## Sr₂RuN₂ (C2/m, no. 12)
DFT (r2SCAN) results
magnetic moment per atom: 0.00 Bohr magnetons per atom

## Ag₄CuCl₇ (Cm, no. 8)
r²SCAN+U+rVV10 results
magnetic moment per atom: 0.11 Bohr magnetons per atom